compound; space group; case; theory; remark; γ_surf [J/m2]
Pb5 Se4 Te1(100); I4/mmm; 8.7 Å slab; HSE; -; 0.22
Mg3Sc3CuGe2; P-62m; (10-10) surface, 18.1 Å film; vdW-DF-cx; doubtful: it includes the strain energy of another functional's geometry; 1.44
Cu1 Ge2 Hf1(101); P4/nmm; 3.5 Å slab; rev-vdW-DF2; doubtful: it includes the strain energy of another functional's geometry; 1.59
B1 Ga4 N1 P4(010); Cm; 5.4 Å slab; GGA-PBEsol; -; 0.85
Ga1 Ti1 Zn1 Zr1(100); I-4m2; 8.3 Å slab; GGA-PBEsol; -; 1.77
ScPt2Si; Cmcm; (110) surface, 6.9 Å film; LDA; doubtful: it includes the strain energy of another functional's geometry; 2.28
Ag1 Pd5(110); P4/mmm; 11.7 Å slab; HSE; doubtful: it includes the strain energy of another functional's geometry; 1.36
As5 Ga1 In4(100); I-4m2; 8.5 Å slab; BEEF-vdW; doubtful: it includes the strain energy of another functional's geometry; 0.49
In1 Pt1 Sr1(001); P2_13; 10.5 Å slab; vdW-DF3-opt1; doubtful: it includes the strain energy of another functional's geometry; 0.85
Au6 La5 Sr1(100); Cmmm; 7.9 Å slab; SG4; doubtful: it includes the strain energy of another functional's geometry; 0.82
CoCu2Al; R3m; (11-20) surface, 3.9 Å film; GGA-PBEsol; -; 1.88
Cr1 N5 Ti2 Zr2(110); I4/mmm; 4.4 Å slab; GGA-PBEsol; doubtful: the cell isn't fully relaxed; 1.43
Y4SeS2; R-3m; (11-20) surface, 3.8 Å film; GGA-PBEsol; -; 1.14
Ge1 Ni5(100); Cmmm; 10.6 Å slab; r²SCAN; -; 2.22
Ir8 Nb1(110); I4/mmm; 11.6 Å slab; MACE-MPA-0 (machine-learned potential); -; 2.55
K1 P1 Zn1(11-20); P-6m2; 12.1 Å slab; LDA; doubtful: it includes the strain energy of another functional's geometry; 0.64
K1 La1 S2(11-20); R-3m; 6.4 Å slab; GGA-PBEsol; -; 0.77
Au1 Hf1 Pd2(110); P4/mmm; 7.3 Å slab; GGA-PBEsol; -; 1.48
F6 Ni1 Pd1(11-20); R-3; 9.8 Å slab; HSE; -; 0.65
Ba2 N3 Nb1(001); C2/c; 19.7 Å slab; PET-MAD-S 1.6 (machine-learned potential); -; 0.80
Cu1 Pd4 Sn1(010); C2/m; 12.9 Å slab; AM05; doubtful: it includes the strain energy of another functional's geometry; 1.70
BaCu2Se2; Pnma; (001) surface, 16.0 Å film; PET-OMAD-S (machine-learned potential); -; 0.63
Co1 Nb2 Si2(010); C2/m; 3.7 Å slab; MACE-MPA-0 (machine-learned potential); -; 2.40
Al3 As1 In1 Sb3(010); Cm; 4.3 Å slab; LDA; doubtful: it includes the strain energy of another functional's geometry; 0.55